DFT results

| Compound | Case | Method | Result |
|---|---|---|---|
| Ir(111) with adsorbed C₂H₂ and no other surface species or termination layer | adsorbed as the whole molecule, 0.98 per square nanometre | rev-vdW-DF2 | shortest adsorbate–surface C–Ir distance 2.03 Å |
| CH₃NCH₂ on the Si-terminated IrSi(011) surface (axes b < a < c) | - | rev-vdW-DF2 | shortest C-Ir distance (adsorbate C, surface Ir) 2.17 Å; shortest N-Si distance (adsorbate N, surface Si) 1.72 Å; longest carbon-hydrogen bond length in the adsorbate 1.12 Å; adsorbate C–N bond length 1.45 Å |
| CH₃C(CH₂)CH₂ adsorbed on the Al/Ir-terminated IrAl(110) surface | - | rev-vdW-DF2 | shortest C-Ir distance (adsorbate C, surface Ir) 2.17 Å; maximum C-C bond length within the adsorbate 1.51 Å |